## β-Ga$_2$O$_3$ (C2/m), Mg-C pair (MgGa–CO), charge +2, spin 1/2, on the O site with 3 Ga at a mean 1.91 Å and the Ga site with 6 O at a mean 2.00 Å, about C1 symmetry, nucleus: Ga with 4 O at 1.79 to 1.94 Å, 2.67 Å from the atom with the most spin
r²SCAN on HSE06 geometries results
remark: the isotropic part lacks core polarization; in a test radical the isotropic part was over 25% off the all-electron value
isotropic hyperfine parameter a(⁶⁹Ga): 92.7 MHz
dipolar hyperfine coupling T(⁶⁹Ga) (A∥ = A$_{iso}$ + 2T): 4.88 MHz

## wurtzite GaN (P6$_3$mc), vacancy-In pair (VGa–InGa), charge -1, spin 1, about Cs symmetry, nucleus: Ga with 4 N at 1.92 to 1.95 Å, 1.93 Å from the atom with the most spin, mean of 2 alike
r²SCAN on HSE06 geometries results
remark: the isotropic part lacks core polarization; in a test radical the isotropic part was over 25% off the all-electron value
isotropic hyperfine parameter a(⁶⁹Ga): -49.3 MHz
dipolar hyperfine coupling T(⁶⁹Ga) (A∥ = A$_{iso}$ + 2T): 1.64 MHz

## zinc-blende GaAs, Si-Ga pair (SiAs–GaAs), charge 0, spin 1/2, about C1 symmetry, nucleus: Ga with 3 As at 2.43 to 2.47 Å and 1 Ga at 2.52 Å, 2.52 Å from the atom with the most spin
HSE06 results
remark: sensitive to the k-mesh; the isotropic part lacks core polarization
isotropic hyperfine parameter a(⁶⁹Ga): 183 MHz
dipolar hyperfine coupling T(⁶⁹Ga) (A∥ = A$_{iso}$ + 2T): 51.9 MHz